CaIn3 [P63/mmc], neutral Ca-on-In antisite, 24-atom cell, Ca-rich; PET-MAD-S 1.6 (machine-learned potential); ΔEf: -0.9 eV
RbP2H3O6 [#2], silicon on the phosphorus site (site 2 of 2), 1 in 4; r²SCAN+rVV10 (remark: doubtful: it includes the strain energy of another functional's geometry); substitution energy: 0.9 eV
PdAu2Sn4 (110) surface [#12], 11.7 Å film; r2SCAN; vacuum work function: 4.4 eV
Ti2AlO5 (001) surface [#63], 4.8 Å film; BLYP+U; vacuum work function: 3.3 eV
Ga3AlSeTe5 [Cm]; r2SCAN; volume: 31 Å³ per atom
Sc2PBi [#166], neutral hydrogen interstitial, 28-atom cell; HSE06; DOS within ~0.4 eV of EF: 0.240 states/eV per atom
Ba2Pd4SnSb3 [#115], neutral barium monovacancy, 30-atom cell, from the pure elements; r²SCAN+SOC (remark: doubtful: it includes the strain energy of another functional's geometry); ΔEf: 4.0 eV
TaSiTe [#129], neutral silicon antisite on the tellurium site, 24-atom cell, from the pure elements; r2SCAN (remark: doubtful: it includes the strain energy of another functional's geometry); ΔEf: 1.4 eV
Y2Ir3AuSi4 [C222], Ge substituting for Si (site 2 of 3), 1 in 12; SOGGA; DOS within ~0.4 eV of EF: 0.524 states/eV per atom
FeCo2 (110) surface [#12], 10.2 Å film; PBEsol; DOS within ~0.2 eV of EF: 1.051 states/eV per atom; largest on-site spin moment: 2.891 μB
MgPd8 (100) surface [#139], 12.4 Å film; r²SCAN+SOC; DOS within ~0.2 eV of EF: 1.304 states/eV per atom
Ca2LaAg2Ge2 [#166]; HSE06; theoretical bandgap: 0.0 eV
magnesium metavanadate [#12]; HSE06; theoretical widest DOS gap near the Fermi level EF: 4.104 eV; theoretical energy separation between the highest filled and lowest empty states: 4.104 eV
Ga8Sn [#139]; HSE06 (remark: doubtful: it includes the strain energy of another functional's geometry); E_f: 0.1 eV per atom
ZrAu6Ag [#12], neutral silver monovacancy, 32-atom cell, from the pure elements; HSE06 (remark: doubtful: it includes the strain energy of another functional's geometry); ΔEf: 1.0 eV
LaYMg2Cd4 [#123]; PBEsol; bulk modulus K: 58 GPa
tetragonal yttrium dicarbide [#139], silicon on the carbon site, 1 in 16; r2SCAN; DOS within ~0.4 eV of EF: 0.257 states/eV per atom
Tl2RuCl2Br4 (001) surface [#12], 5.8 Å film; r2SCAN; specific surface energy: 0.1 J/m²
TiNiSi [P-62m], (10-10) surface, 20.9 Å film; PBEsol; specific surface energy: 2.9 J/m²
ScNiSn [#189]; r²SCAN+rVV10; DOS within ~0.4 eV of EF: 0.366 states/eV per atom
Sn2BiTaO6 [#146], antimony on the tin site (site 2 of 2), 1 in 8; PBEsol; theoretical widest DOS gap near the Fermi level EF: 1.905 eV; theoretical energy separation between the highest filled and lowest empty states: 0.000 eV
bismuth selenide bromide [#156], 2D form, 4 layers; HSE06+D3 (remark: doubtful); ionisation energy: 5.6 eV
HfPd2Cu (110) surface [#123], 7.1 Å film; r²SCAN+rVV10+SOC; DOS within ~0.2 eV of EF: 0.351 states/eV per atom
Ti3WAl2 [#123], neutral titanium antisite on the tungsten site, 24-atom cell, from the pure elements; r2SCAN; ΔEf: 0.3 eV
dipalladium silicide [#157], nickel on the silicon site (site 2 of 2), 1 in 9; PET-OMat-S (machine-learned potential); substitution energy: 1.9 eV
ZnWN2 [#186], silicon on the nitrogen site (6-fold site), 6.25% Si; PBEsol; DOS within ~0.4 eV of EF: 0.112 states/eV per atom
ordered NbAs0.25P0.75 [#8], antimony on the arsenic site (site 1 of 2), 1 in 4; BEEF-vdW (remark: doubtful: it includes the strain energy of another functional's geometry); substitution energy: 1.6 eV
Sc2CF2 [#164], silicon on the carbon site, 12.5% Si; HSE06+D3; theoretical widest DOS gap near the Fermi level EF: 1.300 eV; theoretical energy separation between the highest filled and lowest empty states: 1.300 eV
Eu2PBr [R-3m], (10-10) surface, 6.1 Å film; r2SCAN (remark: doubtful); DOS within ~0.2 eV of EF: 1.447 states/eV per atom
YbFe4Ge2 (001) surface [#136], 9.4 Å film; PET-OMat-S (machine-learned potential); specific surface energy: 1.9 J/m²
RhAu8 (001) surface [#139], 4.1 Å film; r2SCAN; average nearest-neighbour interatomic distance: 2.774 Å; geometric slab thickness excluding atomic radii: 2.246 Å; minimum distance between any two atoms: 2.739 Å
SrMg5 [P6/mmm], Pb substituting for Mg (6-fold site), 3.33% Pb; HSE06; DOS within ~0.4 eV of EF: 0.472 states/eV per atom